crystal; space group; case; functional; remark; result
As4 Li7 V1; No. 15; +3.6% shear deformation between [100] and [010]; PET-MAD-S 1.6 (machine-learned potential); -; "elastic strain energy 1.928 meV atom⁻¹; shear component of the stress tensor 0.974 GPa"
Ge7 Si1; No. 215; (110) plane strained biaxially by +1%; PBEsol; -; "elastic strain energy 2.212 meV atom⁻¹; mean in-plane normal stress in the tension-positive convention 1.605 GPa"
SnSiGe2; Pm; +1.5% biaxial strain in the (100) plane; SevenNet-0 (machine-learned potential); -; "elastic strain energy 2.191 meV atom⁻¹; mean in-plane normal stress in the tension-positive convention 0.918 GPa"
Al1 As1; -; (001) plane strained biaxially by -4.5%; CHGNet 0.3.0+D3(BJ) (machine-learned potential); -; "elastic strain energy 2.315 meV atom⁻¹; mean in-plane normal stress in the tension-positive convention -0.864 GPa"
Pd1 Pt1 Se4; No. 14; [001] axis strained uniaxially by +1.6%; PBEsol; -; "elastic strain energy 2.975 meV atom⁻¹; axial stress under uniaxial loading (tensile positive) 2.141 GPa"
As5 In6 Sb1; No. 156; (11-20) plane strained biaxially by -1.5%; PBEsol; -; "elastic strain energy 3.932 meV atom⁻¹; mean in-plane normal stress in the tension-positive convention -1.497 GPa"
Br2 Cl1 Ni2 P1; -; 2D form, +3% in-plane uniaxial strain perpendicular to the shortest lattice vector; RPBE; doubtful; elastic strain energy 3.128 meV atom⁻¹
Ba2 O6 Ti1 Zr1; No. 123; (001) plane strained biaxially by +2%; rigid-ion Morse (force field); -; "elastic strain energy 10.72 meV atom⁻¹; mean in-plane normal stress in the tension-positive convention 5.980 GPa"
Hf1 N2 Zr1; No. 164; [11-20] axis strained uniaxially by -1.5%; MACE-MPA-0 (machine-learned potential); -; "elastic strain energy 3.450 meV atom⁻¹; axial stress under uniaxial loading (tensile positive) -6.201 GPa"
trigonal Te; No. 152; (0001) plane strained biaxially by +1%; PBE+D4; -; "elastic strain energy 0.856 meV atom⁻¹; mean in-plane normal stress in the tension-positive convention 0.415 GPa"
Ge1 Si3; No. 10; under biaxial strain of +2.4% in the (001) plane, other dimensions fixed; r2SCAN; -; "elastic strain energy 16.19 meV atom⁻¹; mean in-plane normal stress in the tension-positive convention 5.044 GPa"
Cd2 S1 Se1; No. 156; [0001] axis strained uniaxially by -0.75%; PBEsol; -; "elastic strain energy 0.320 meV atom⁻¹; axial stress under uniaxial loading (tensile positive) -0.464 GPa"
Cd4 Mg1 O5; No. 186; +2.4% shear deformation between [11-20] and [0001]; PBEsol; -; "elastic strain energy 0.490 meV atom⁻¹; shear component of the stress tensor 0.425 GPa"
Cs2 F2 H2 Mg1; No. 139; [001] axis strained uniaxially by -1.5%; PET-MAD-S 1.6 (machine-learned potential); -; "elastic strain energy 0.482 meV atom⁻¹; axial stress under uniaxial loading (tensile positive) -0.551 GPa"
BiAsSb6Se12; Pm; -0.5% biaxial strain in the (001) plane; PBE+D3(BJ); -; "elastic strain energy 0.388 meV atom⁻¹; mean in-plane normal stress in the tension-positive convention -0.467 GPa"
Mo1 N3 Zr2; No. 164; [0001] axis strained uniaxially by -2.4%; PET-OMat-S (machine-learned potential); -; "elastic strain energy 5.950 meV atom⁻¹; axial stress under uniaxial loading (tensile positive) -7.439 GPa"